Simulation summary

We ran r2SCAN on ClCu2S (I-42d) and found that its spectral width of the transparent region above the lowest plasmon frequency is 0.20 eV, its spectral width of the hyperbolic region is 0.00 eV, its chroma C* is 42, its CIE L* is 42, its a* (CIE 1976 L*a*b*) is -29 and its colour coordinate b* is 31.

We ran r2SCAN on Ag5Br2Cl4 (R-3m) and found that its spectral width of the transparent region above the lowest plasmon frequency is 2.74 eV, its spectral width of the hyperbolic region is 0.11 eV, its chroma C* is 6, its CIE L* is 36, its a* (CIE 1976 L*a*b*) is -2 and its colour coordinate b* is -5.

We ran r2SCAN+rVV10 on CdB4N4 (P-6m2) and found that its spectral width of the transparent region above the lowest plasmon frequency is 0.07 eV, its spectral width of the hyperbolic region is 0.80 eV, its chroma C* is 22, its CIE L* is 70, its a* (CIE 1976 L*a*b*) is -6 and its colour coordinate b* is 21.

When CuRe2O6 (Immm) is calculated with r2SCAN, the spectral width of the transparent region above the lowest plasmon frequency is 0.00 eV, the spectral width of the hyperbolic region is 0.00 eV, the chroma C* is 22, the CIE L* is 74, the a* (CIE 1976 L*a*b*) is 5 and the colour coordinate b* is 21.

When F4N3Y5 (I4/mmm) is calculated with r2SCAN+D4, the spectral width of the transparent region above the lowest plasmon frequency is 0.76 eV, the spectral width of the hyperbolic region is 0.48 eV, the chroma C* is 32, the CIE L* is 59, the a* (CIE 1976 L*a*b*) is 9 and the colour coordinate b* is 31.

We ran r2SCAN on B2 MgTl (Pm-3m) and found that its spectral width of the transparent region above the lowest plasmon frequency is 0.00 eV, its spectral width of the hyperbolic region is 0.00 eV, its chroma C* is 37, its CIE L* is 82, its a* (CIE 1976 L*a*b*) is 35 and its colour coordinate b* is -11.

We ran r2SCAN on rock-salt HfN (Fm-3m) and found that its spectral width of the transparent region above the lowest plasmon frequency is 0.15 eV, its spectral width of the hyperbolic region is 0.00 eV, its chroma C* is 6, its CIE L* is 97, its a* (CIE 1976 L*a*b*) is -1 and its colour coordinate b* is 6.

We ran r2SCAN+rVV10 on Nb7O21Sr6 (R-3) and found that its spectral width of the transparent region above the lowest plasmon frequency is 2.57 eV, its spectral width of the hyperbolic region is 0.00 eV, its chroma C* is 74, its CIE L* is 39, its a* (CIE 1976 L*a*b*) is 69 and its colour coordinate b* is 27.

We ran r2SCAN on La2BiHfO4 (P4/mmm) and found that its spectral width of the transparent region above the lowest plasmon frequency is 0.97 eV, its spectral width of the hyperbolic region is 1.53 eV, its chroma C* is 13, its CIE L* is 42, its a* (CIE 1976 L*a*b*) is 3 and its colour coordinate b* is -12.

We ran r2SCAN on BaFS (P4/nmm) and found that its spectral width of the transparent region above the lowest plasmon frequency is 2.58 eV, its spectral width of the hyperbolic region is 2.84 eV, its chroma C* is 4, its CIE L* is 84, its a* (CIE 1976 L*a*b*) is 0.00 and its colour coordinate b* is 4.

When FGe4In4O13 (F-43m) is calculated with r2SCAN+rVV10, the spectral width of the transparent region above the lowest plasmon frequency is 3.05 eV, the spectral width of the hyperbolic region is 0.00 eV, the chroma C* is 12, the CIE L* is 32, the a* (CIE 1976 L*a*b*) is -2 and the colour coordinate b* is -12.

When Ag2Hg2Nb3O10Sr2 (Cmmm) is calculated with r2SCAN+rVV10, the spectral width of the transparent region above the lowest plasmon frequency is 1.08 eV, the spectral width of the hyperbolic region is 0.92 eV, the chroma C* is 9, the CIE L* is 54, the a* (CIE 1976 L*a*b*) is 4 and the colour coordinate b* is 8.